Simulation summary

We ran optB88-vdW//rev-vdW-DF2 on the reaction Mo(CH2CHCH2)Cp(CO)2* → Mo(CH2CHCH2)Cp(CO)* + CO* on Mo(110) precovered with 4.6 O per nm² (simulation cell of 1.75 nm² in the surface plane) (remark: the same calculation in rev-vdW-DF2 missed its lab check on clean surfaces' barriers) and found that its forward barrier E_a,fwd, referenced to the adsorbed reactant is 0.38 eV.